Task: estimate the r2SCAN result for Na4MgTi4Te9 (space group P3m1).
Answer: net spin moment 0.0 Bohr magnetons per atom